Calculated properties

NaGd3F10 [Fm-3m] by PBE+U → E_form -4.19 eV atom⁻¹
SiTiN [Pmn21] by GGA-PBEsol → D_calc 4.159 g/cm³, nearest-neighbor distance averaged over all atoms 1.911 Å, lattice parameter along the a axis 2.725 Å, b 5.183 Å, lattice parameter c 5.087 Å, average distance from the Si site to its 3 nearest neighbors 2.133 Å
Ba₃ZrRu₂O₉ [P6₃/mmc], (0001) biaxial strain, ε∥ = -3.6%, ε⊥ = 0 by PET-OMAD-S (machine-learned potential) → strain energy 38.38 meV per atom, average in-plane stress (tensile positive) -13.71 GPa
AuAlSe₂, sheet by rSCAN (remark: doubtful) → electron affinity χ 4.70 eV
Cs2PtAuO6 [Fm-3m] by GGA-PBE → lattice parameter along the a axis 8.517 Å, D_calc 8.105 g/cm³, nearest-neighbor distance averaged over all atoms 2.213 Å, shortest bond length from Pt to its first coordination sphere 1.973 Å, maximum distance from Pt to its first-shell neighbors 1.973 Å
Ag₂TaNbO₆ [R3], under biaxial strain of +2% in the (112̄0) plane by PBE0@PBE → calculated direct band gap 4.570 eV
tetragonal YOCl [P4/nmm], under biaxial strain of +4.5% in the (110) plane by GGA-PBEsol → calculated VBM–CBM gap 4.55 eV
CaF2-type CoSi₂, (111) biaxial strain, ε∥ = -1.5%, ε⊥ = 0 by GGA-PBEsol → N(E) within ~0.2 eV of EF 0.327 states/eV per atom, average vF 7.720 10⁵ m/s, strain energy 8.460 meV per atom, average in-plane stress (tensile positive) -7.398 GPa
Ge₂SiC [Cm] by GGA-PBEsol → N(E) within ~0.2 eV of EF 0.223 states/eV per atom
Hf₃Ru₃As₂P [P6̄], under biaxial strain of +1.5% in the (112̄0) plane by GGA-PBE → N(E) within ~0.2 eV of EF 0.543 states/eV per atom
ZrTi₃Si₂Ge₂ [Pm], (001) biaxial strain, ε∥ = -1.5%, ε⊥ = 0 by PET-OMat-S (machine-learned potential) → strain energy 7.612 meV per atom, average in-plane stress (tensile positive) -5.144 GPa
ordered NiGe₀.₅Si₀.₅ [Pmn2₁] by GGA-PBEsol → N(E) within ~0.2 eV of EF 0.257 states/eV per atom